Simulation summary

Formula & System & Method & Remark & Result \\
\hline
interstitial hydrogen close to the interface between SiO$_{2}$ and GaN(1$\bar{1}$00) & 1.3 Å into the GaN from interface 2, bonded to 1 N at charge +1, bonded to 3 Ga at charge -1, Fermi level at the VBM of GaN, against H2 molecules & HISS & one site in one model; not checked against measurements & formation energy of the defect with charge q = +1 -1.51 eV \\
Al_Ga near the interface of pseudomorphic Al$_{0.25}$Ga$_{0.75}$N on GaN(0001) & 4.2 Å into the GaN from interface 2, the N face, (000-1), of GaN against Al0.25Ga0.75N, at a site bonded to 4 N, Fermi level at the VBM of GaN, against fcc Al and α-Ga & HISS & one site in one model; a hybrid's energy for a metal is a doubtful reference; not checked against measurements & formation energy of the defect with charge q = 0 -1.94 eV \\
CH$_{3}$C(O)$_{2}$CHC(CH$_{3}$)O on Rh(100) & - & optB88-vdW//rev-vdW-DF2 & the same calculation in rev-vdW-DF2 missed its lab check & reaction energy to form it from the gases CH$_{4}$, H$_{2}$O and H$_{2}$ 4.36 eV \\
N(CH$_{3}$)$_{2}$-precovered Mo(321) (3.6 N(CH$_{3}$)$_{2}$ per nm²) with adsorbed CHOH & 1.11 nm² cell & RPBE//rev-vdW-DF2 & the same calculation in rev-vdW-DF2 missed its lab check on clean surfaces; an adsorbed state may be short-lived & reaction energy to form it from the gases CH$_{4}$, H$_{2}$O and H$_{2}$ 2.36 eV; ΔΔE_ads vs. clean surface (positive = weaker binding) 0.63 eV \\
CH$_{2}$ on the (0001) surface of ruthenium precovered with 5.9 chlorine atoms per nm² & 1.02 nm² cell & r2SCAN+rVV10//rev-vdW-DF2 & the same calculation in rev-vdW-DF2 missed its lab check on clean surfaces & formation energy referenced to gas-phase CH$_{4}$ and H$_{2}$ 0.73 eV; ΔΔE_ads vs. clean surface (positive = weaker binding) 0.36 eV \\
SiH3SiH2SiH2 adsorbed on Ru/Si-terminated CsCl-type RuSi(110) precovered with 7.2 Cl per nm² & 0.97 nm² cell & RPBE//rev-vdW-DF2 & the same calculation in rev-vdW-DF2 missed its lab check on clean surfaces; the surface itself rearranges; the layer rearranges into a higher form than its reference, and a lower one may exist & formation energy referenced to gas-phase SiH$_{4}$ and H$_{2}$ 0.99 eV \\
extra O atom at an interstitial site near the amorphous Al$_{2}$O$_{3}$/amorphous InGaZn$_{4}$O$_{7}$ interface & 6.4 Å into the amorphous InGaZn4O7 from interface 2, bonded to 3 In at charge 0, bonded to 3 In at charge -2, Fermi level at the VBM of amorphous InGaZn4O7, against O2 molecules & r2SCAN & one site in one model; the defect moves or rebonds away from this site; not checked against measurements & formation energy of the defect with charge q = 0 0.72 eV \\
a-In$_{2}$O$_{3}$:Cl_i & at a site where it rests at charge -1 as a chloride ion, with Cl bonded to In at 2.46 Å, In at 2.93 Å, Fermi level at the conduction band minimum, against ½Cl2 & r2SCAN & a learned potential made the glass; not checked against measurements; one site in one model; includes a lasting rearrangement of the glass & formation energy at charge -1 -0.21 eV \\
atomic W adsorbed on Si-terminated tetragonal WSi2(112) precovered with 4.8 I per nm² & 1.24 nm² cell & RPBE//rev-vdW-DF2 & the same calculation in rev-vdW-DF2 missed its lab check on clean surfaces & formation energy referenced to solid W 0.35 eV; ΔΔE_ads vs. clean surface (positive = weaker binding) -0.96 eV \\
atomic H adsorbed on Si-terminated NiSi$_{2}$(111) precovered with 10.4 Si per nm² & 1.15 nm² cell & r2SCAN+rVV10//rev-vdW-DF2 & the same calculation in rev-vdW-DF2 missed its lab check on clean surfaces & formation energy referenced to gas-phase H$_{2}$ -0.69 eV; ΔΔE_ads vs. clean surface (positive = weaker binding) -0.27 eV \\
SiHI2 adsorbed on Co/Si-terminated CoSi(100) precovered with 5.1 I per nm² & 1.17 nm² cell & RPBE//rev-vdW-DF2 & the same calculation in rev-vdW-DF2 missed its lab check on clean surfaces; the layer rearranges into a higher form than its reference, and a lower one may exist; the search may have missed a lower arrangement of the layer & reaction energy to form it from the gases HI, SiH$_{4}$ and H$_{2}$ 0.34 eV; ΔΔE_ads vs. clean surface (positive = weaker binding) 2.82 eV \\
interstitial O near the interface of amorphous HfO2 on amorphous In2O3 & 0.0 Å into the amorphous HfO2 from interface 1, bonded to 1 Hf + 2 O at charge +2, bonded to 2 Hf + 1 In at charge -2, Fermi level at the VBM of amorphous In2O3, against O2 molecules & r2SCAN & one site in one model; not checked against measurements & formation energy of the defect with charge q = +1 0.54 eV; formation energy of the defect with charge q = 0 0.77 eV; formation energy of the defect with charge q = -2 2.76 eV \\
CNH adsorbed on the Al/Ru-terminated RuAl(110) surface & - & RPBE//rev-vdW-DF2 & the same calculation in rev-vdW-DF2 missed its lab check & reaction energy to form it from the gases CH$_{4}$, NH$_{3}$ and H$_{2}$ 1.91 eV \\
Cu(acac) adsorbed on Al/Cu-terminated η2-CuAl(001) (axes b < c < a) & acac: acetylacetonate & optB88-vdW//rev-vdW-DF2 & the same calculation in rev-vdW-DF2 missed its lab check & E$_{form}$ using solid Cu and CH$_{4}$, H$_{2}$O and H$_{2}$ gases as references 3.03 eV \\
near-interface C_Si in SiO$_{2}$/4H-SiC (polar faces) & 0.9 Å into the amorphous SiO2 from interface 2, the C face, (000-1), of 4H-SiC against SiO2, at a site bonded to 1 C + 3 O, Fermi level at the VBM of 4H-SiC, against graphite and Si & HSE06 & one site in one model; not checked against measurements & formation energy of the defect with charge q = 0 4.94 eV; formation energy of the defect with charge q = -1 10.05 eV; formation energy of the defect with charge q = -2 13.89 eV \\
O vacancy near the amorphous Al$_{2}$O$_{3}$/amorphous SiO$_{2}$ interface & 0.5 Å into the amorphous SiO2 from interface 1, at a site bonded to 1 Al + 1 Si, Fermi level at the VBM of amorphous Al2O3, against O2 molecules & HSE06 & one site in one model; a lower state of another sort isn't counted; not checked against measurements & formation energy of the defect with charge q = +2 1.03 eV \\
near-interface Ta_Hf in an a-HfO$_{2}$/a-SiO$_{2}$ stack & 0.1 Å into the amorphous HfO2 from interface 2, at a site bonded to 7 O, Fermi level at the VBM of amorphous HfO2, against bcc Ta and hcp Hf & HSE06 & one site in one model; includes a wider rearrangement of the stack; not converged with the cell's size; a hybrid's energy for a metal is a doubtful reference; not checked against measurements & formation energy of the defect with charge q = -2 12.06 eV; formation energy of the defect with charge q = -3 16.69 eV; formation energy of the defect with charge q = -4 22.19 eV \\
adsorbed AlH(CH$_{3}$) on the aluminum-terminated (110) surface of Al$_{3}$Ti already bearing 3.6 N(CH$_{3}$)$_{2}$ per square nanometer & 1.4 nm² cell & r2SCAN+rVV10//rev-vdW-DF2 & the same calculation in rev-vdW-DF2 missed its lab check on clean surfaces; the layer rearranges into a higher form than its reference, and a lower one may exist & energy of formation from Al(s) and CH$_{4}$(g) -0.32 eV; ΔΔE_ads vs. clean surface (positive = weaker binding) -0.11 eV \\
CCHCHCC on Ir(100) & - & RPBE//rev-vdW-DF2 & the same calculation in rev-vdW-DF2 missed its lab check & formation energy referenced to gas-phase CH$_{4}$ and H$_{2}$ 6.63 eV \\
SiCl3 adsorbed on Si-terminated Mo3Si(110) precovered with 4.4 Cl per nm² & 1.35 nm² cell & r2SCAN+rVV10//rev-vdW-DF2 & the same calculation in rev-vdW-DF2 missed its lab check on clean surfaces & reaction energy to form it from the gases HCl, SiH$_{4}$ and H$_{2}$ -3.97 eV; ΔΔE_ads vs. clean surface (positive = weaker binding) -0.22 eV \\
interstitial H near the interface of HfO2 on GaN(0001) & 1.3 Å into the amorphous HfO2 from interface 1, the Ga face, (0001), of GaN against HfO2, bonded to 1 O at charge +1, bonded to 2 Hf at charge -1, Fermi level at the VBM of GaN, against H2 molecules & HSE06 & one site in one model; the H stays a proton, with its electrons on the stack's own atoms; not checked against measurements & formation energy of the defect with charge q = 0 1.25 eV \\
O_i in amorphous InGaZnO$_{4}$ generated with a cooling rate of 270 K/ps & at a site where it rests at charge 0 as a peroxide ion, with O bonded to Ga at 1.98 Å, Ga at 2.12 Å, and O bonded to In at 2.09 Å, In at 2.22 Å, Fermi level at the conduction band minimum, against ½O2 & HSE06 (relaxed in HSE06) & a learned potential made the glass; not checked against measurements, and a related check on crystals missed; one site in one model; includes a lasting rearrangement of the glass & formation energy at charge -2 -1.83 eV \\
interstitial O near the interface of amorphous La2O3 on amorphous SiO2 & 2.7 Å into the amorphous La2O3 from interface 1, bonded to 2 La + 1 O at charge 0, bonded to 3 La + 1 Si at charge -2, Fermi level at the VBM of amorphous La2O3, against O2 molecules & r2SCAN & one site in one model; includes a wider rearrangement of the stack; the defect moves or rebonds away from this site; not converged with the cell's size; not checked against measurements & formation energy of the defect with charge q = -2 1.33 eV \\
SiH$_{3}$ adsorbed on Si-terminated CoSi$_{2}$(111) carrying 2.7 preadsorbed C5H5 per nm² & 1.49 nm² cell & rev-vdW-DF2 & this method missed its lab check on clean surfaces; the search may have missed a lower arrangement of the layer & formation energy referenced to gas-phase SiH$_{4}$ and H$_{2}$ -0.56 eV \\